Simulation summary

With DFT (r2SCAN), we obtain for a (101)-oriented surface of magnesium indium selenide (space group I-42m) (10.3 Å slab) an electron affinity of 4.61 eV.
With hybrid DFT (HSE06), we obtain for a (100)-oriented surface of Ag2BaSe2SiTe2 (space group C2) (11.0 Å slab) (remark: doubtful: the cells may differ in a second way, such as a distortion that only some of them made, so their differences needn't come from the stated change) an electron affinity of 3.53 eV.
With HSEsol, we obtain for a (010)-oriented surface of Au2KRb (space group Amm2) (4.7 Å slab) an electron affinity of 1.45 eV.
Calculations on gallium replacing indium (site 1 of 4) in a sheet of In4SSe3 (25% Ga doping) with HSEsol+SOC yield an electron affinity of 4.22 eV.